Simulation summary

Ru6ZrSrSi4 in P6/mmm, at a pressure of 8 GPa by PBEsol → density of states within about 0.4 eV of the Fermi energy 0.803 states/eV per atom
AlGa3In2P6 in Cm, at a pressure of 9 GPa by r2SCAN+D3(BJ) (remark: doubtful: the average over energy may be far from the value at the Fermi level itself, and can even change the other way) → density of states within about 0.4 eV of the Fermi energy 0.238 states/eV per atom
VAlCu4O8 in P2/m by LDA → density of states within about 0.4 eV of the Fermi energy 0.627 states/eV per atom, maximum local spin moment 0.000 Bohr magnetons
Ta5ZrC6 in P-3m1 by revTPSS → density of states within about 0.4 eV of the Fermi energy 0.297 states/eV per atom